P21/c-phase HfO2 with an uncompensated oxygen-vacancy concentration of 3.12% of oxygen sites, stress-free, Hf32O62 cell by HSE06 on r²SCAN+rVV10 geometries (remark: not checked against measurements) → ΔE relative to the polar Pca2_1 phase -60.4 meV per formula unit
HI/Mo(110) adsorption system by optB88-vdW//rev-vdW-DF2 (remark: the same calculation in rev-vdW-DF2 missed its lab check; some starts fell apart, so it may be short-lived) → E_ads (negative if bound) -0.89 eV
Si3Ge (P-4m2) with a substitutional As concentration of 1.9×10²⁰/cm³ (1.56% of Ge lattice sites), ordered alloy, periodic array of neutral dopants, at the undoped r2SCAN lattice, no spin-orbit coupling by DFT (r2SCAN) (remark: not checked against measurements) → number of conduction electrons per impurity atom 1
tetragonal (P42/nmc) Hf0.5Zr0.5O2 with Sc on 6.25% of the cation sites and compensating vacancies on 1.56% of the O sites, clamped to the polar phase's (111) plane at -3% biaxial strain, in its own lowest orientation, one quasi-random Hf15Zr15Sc2O63 cell by r²SCAN+rVV10 (remark: the tetragonal cell is distorted, and is tetragonal only on average) → effective coordination number of scandium 6.0, average first-shell bond length of Sc 2.138 Å, effective coordination number of hafnium 6.4, average first-shell bond length of Hf 2.116 Å, effective coordination number of zirconium 6.3, average first-shell bond length of Zr 2.131 Å
IrH(PF3)4/Ir(111) adsorption system by rev-vdW-DF2 (remark: this method missed its lab check on binding energies; some starts fell apart, so it may be short-lived) → harmonic free energy of adsorption at 10 Pa and 200 °C 0.74 eV, harmonic free energy of adsorption at 10 Pa and 300 °C 1.02 eV, harmonic free energy of adsorption at 10 Pa and 400 °C 1.30 eV
α-quartz SiO2 (space group P3221), interstitial F atom next to Si-site As (F_i–As_Si), in its lowest form at each charge by hybrid DFT (HSE06) (remark: not checked against measurements) → lowest principal value of the force dipole tensor at defect charge q = 0 (positive when it dilates the crystal) 3.4 eV, second-largest principal component of the elastic dipole tensor for charge state 0 (positive if the defect expands the lattice) 4.7 eV, P_1 in the 0 charge state (elastic dipole principal values ordered P_1 ≥ P_2 ≥ P_3, positive for dilatation of the crystal) 9.6 eV
alpha-AlF3 (space group R-3c), Ga on Al's site by r²SCAN with HSE06 band edges (remark: a further charge may be stable) → highest thermodynamically stable charge state 0.00 e, lowest stable charge state -2 e
Ru growth on Ru(10-15) by thermal ALD, half-cycle A: Ru(dmbd)(CO)3, half-cycle B: H2O, doses: 10 Pa for 2 s then 100 Pa for 10 s, with 5 s purges, dmbd: 2,3-dimethylbutadiene by a mean-field microkinetic model on RPBE//rev-vdW-DF2 (worse than guessing on published processes) (remark: this model missed its lab check; every site acts as a step edge in the model; the model has no sink for the precursor's carbon, so any that stays limits growth; self-limited growth; growth that counts as self-limited may still rise with the dose) → net Ru deposition per ALD cycle at 300 °C 0.79 atoms/nm², net Ru deposition per ALD cycle at 400 °C 2.7 atoms/nm²
hydrogen-passivated (2×1) reconstruction of the silicon (001) surface, outside the reaction site, reaction CH3* + H* → CH4(g) (recombinative desorption) at the two atoms of one dimer (Si-CH3 and Ge-H), 2.36 nm² cell by r²SCAN+rVV10 (remark: not checked against measurements; other bonds change too; the surface rearranged as it relaxed) → E_rxn to fully separated products 1.62 eV, reaction energy to the adsorbed products, before desorption 1.46 eV, desorption energy of the gaseous product 0.16 eV
dissociation of an isolated FeI2(CO) molecule into FeI(CO) and I⁻ upon capture of a free electron by B2GP-PLYP-D3(BJ)//ωB97X-D3(BJ) (remark: not checked against measurements) → thermochemical onset at 0 K -0.97 eV
the gas-phase dissociative electron attachment e⁻ + TaCl4(O2CH) → TaCl3(O2CH) + Cl⁻ by B2GP-PLYP-D3(BJ)//ωB97X-D3(BJ) (remark: not checked against measurements) → thermochemical onset at 0 K 0.46 eV
freestanding (101)-oriented nonpolar Pbcn ZrO2 thin film with a thickness of 5 cation layers, indexed on a 5.0 × 5.6 × 5.2 Å cell, bare by r²SCAN+rVV10 (remark: not checked against measurements; the Pbcn crystal isn't quite a minimum; the film left that phase as it relaxed, and what it became depends on the search) → mean bond distance from O to its 2 nearest-neighbor cations at the surface where the vacuum level is higher 2.00 Å, mean net atomic charge from Bader analysis for oxygen bonded to 2 cations at the surface with the higher vacuum energy level -1.23 e, mean bond distance from O to its 3 nearest-neighbor cations at the surface where the vacuum level is higher 2.11 Å, mean net atomic charge from Bader analysis for oxygen bonded to 3 cations at the surface with the higher vacuum energy level -1.31 e
gas-phase conversion of RuCl2(CO)3 to Ru(SiH3)Cl(CO)3 via silylation by Si2H6 with release of SiH3Cl by ωB97X-D3(BJ) → activation entropy at 298 K and 1 bar relative to the separated reactants on the singlet surface -190.2 J/(mol K), ΔZPE‡ (singlet, relative to separated reactants) 11.0 kJ/mol
melt-quenched amorphous InGaZnO4 (quench rate 270 K/ps), In atom (bonded to 6 O at 2.10 to 2.33 Å), defect-free, quenched sample 3 by DFT (r2SCAN) (remark: such values missed their lab check, which had only other elements; a learned potential made the glass; the sign means little, as η is near 1) → quadrupole coupling constant C_Q of ¹¹⁵In 154 MHz, EFG tensor asymmetry 0.92
diamond cubic Si, Zn at a substitutional site (Zn_Si), charge -2, no free-carrier scattering, 1e20 defects/cm³ by PBEsol (partly with r²SCAN force constants) + T-matrix and Boltzmann transport (remark: the same calculation in r2SCAN missed its lab check on dopants that give free carriers) → κ_lat(200 K) 114 W/m-K, κ_lat(400 K) 56.8 W/m-K, κ_lat(600 K) 38.6 W/m-K
amorphous In-Ga-Zn oxide (In:Ga:Zn = 2:2:1), O atom (bonded to 1 In and 2 Ga at 1.81 to 2.12 Å), defect-free, quenched sample 2 by HSE06 on r²SCAN geometries (remark: such values missed their lab check; a learned potential made the glass) → ¹⁷O C_Q -4.39 MHz